Calculated properties

Calculations on CH₂C(CH)O adsorbed on Al/Cu-terminated η2-CuAl(001) (axes b < c < a) with RPBE//rev-vdW-DF2 (remark: the same calculation in rev-vdW-DF2 missed its lab check) yield a reaction energy to form it from the gases CH₄, H₂O and H₂ of 3.44 eV.
With r2SCAN+rVV10, we obtain for InMe3 adsorbed on GaN(0001), with three Cl for every four top Ga atoms (coverage 0.95 per nm², intact) (remark: not checked against measurements; partly dissociated, with a bond stretched by over 18%; the slab has an unscreened polarization field; a bond of the surface opens) an Ead (negative values indicate attraction to the surface) of -1.20 eV.